Calculated properties

| crystal | space group | system | theory | remark | result |
|---|---|---|---|---|---|
| Mg2GeSiN4 | Pc | - | PET-OMAD-S (machine-learned potential) | - | shear modulus (Hill average) 92.26 GPa; Young's modulus (Hill average) 232.6 GPa; Poisson's ratio (Hill average) 0.260; longitudinal speed of sound in a polycrystal 8.657 km/s; transverse speed of sound in a polycrystal 4.928 km/s; elastic Debye temperature 728.5 K |
| Mg2ZnS3 | Immm | Cu-for-Zn substitution (CuZn), on 1 of 5 sublattice sites | revPBE+D3 | doubtful | net spin moment of the cell 0.121 μB; largest spin moment on one atom 0.048 μB |
| CaCu2ZrSn2 | R3m | (11-20) surface, 4.5 Å film | DFT-PBE | - | electron affinity 3.40 eV |
| ordered Ga0.5Al0.5N | R-3m | neutral Ga on the Al site (GaAl), supercell of 32 atoms | DFT-PBEsol | - | theoretical widest gap near the Fermi level 1.655 eV; theoretical gap between filled and empty levels 1.655 eV |
| ordered In0.5Ga0.5As | P3m1 | neutral In on the Ga site (InGa), supercell of 36 atoms | DFT-PBEsol | - | mean outward shift of the defect site's first shell of neighbours 0.122 Å; largest shift of a host atom 0.123 Å |
| SnPb3O4 | I4mm | sheet, 2 monolayers | DFT (LDA) | - | theoretical band gap 1.53 eV |
| WTeMoO9 | P3m1 | - | DFT-PBEsol | - | mean electron effective mass 0.58 electron masses |
| Na2ClBr | R-3m | (11-20) surface, 8.0 Å film | DFT (LDA) | - | ionization potential 6.27 eV |